HSE run on Li4Ta3NbO12 (R3) (remark: without LO-TO splitting) finished: highest Γ-point phonon frequency = 929 cm^-1
r²SCAN run on CoGe₆Lu₂ (C2/m) finished: volumetric mass density = 8.58 g/cc, energy relative to competing phases = -11 meV/atom, E_coh = 4.54 eV per atom, total DOS at the Fermi energy = 0.30 per eV per atom
r²SCAN run on Tm2Sn2O7 (Fd-3m) finished: average volume per atom = 12.4 Å³ per atom
r2SCAN+rVV10 run on Ca₁₀O₃Sb₄ (I4/mmm) finished: magnetic moment = 0.00 Bohr magnetons per atom